Crystal	Symmetry	Case	Method	Result
Rb2Li2ZrSe4	C222	-	r2SCAN+rVV10	shear modulus 12 GPa; Young's modulus of elasticity 29 GPa
Zn<sub>3</sub>TeS<sub>2</sub>	Cc, #9	bromine atom occupying a sulfur lattice site	the study of a defect (r2SCAN, against HSE06's band edges)	E<sub>f</sub>(defect) at E<sub>F</sub> = (E<sub>V</sub> + E<sub>C</sub>)/2 for the most favorable chemical potentials 0.28 eV
Ba<sub>4</sub>Ga<sub>3</sub>Si	Pmm2, #25	-	r²SCAN	mean energy for a set of vacant lattice sites 1.18 eV
(11-22) Y<sub>7</sub>Ag<sub>3</sub> surface	P6<sub>3</sub>mc, #186	-	r²SCAN	γ<sub>surf</sub> 1.1 J m-2
UPdSb<sub>2</sub>	P4/nmm, #129	-	r2SCAN+rVV10	ρ<sub>calc</sub> 10.50 g/cm^3; formation energy with respect to competing phases -1 meV per atom; cohesive energy per atom 4.63 eV/atom; DOS at the Fermi level 0.67 per eV per atom
(110) ScMg<sub>3</sub> surface	Pm-3m, #221	-	r²SCAN	WF 3.6 eV
γ-Ca<sub>2</sub>SiO<sub>4</sub>	-	-	G0W0@r2SCAN	calculated lowest direct energy gap at the G0W0 level including spin–orbit interaction 7.37 eV; calculated E<sub>g</sub>,dir − E<sub>g</sub> (G0W0+SOC) 0.14 eV
SrCaGe	Pnma, #62	start: r²SCAN	GW (G0W0@r2SCAN)	calculated band gap E<sub>g</sub> 1.0 eV